Calculated properties

* SrZn2Cl2F4 (Cm, monoclinic): AM05 (remark: doubtful: it includes the strain energy of another functional's geometry) energy of formation -2.4 eV/atom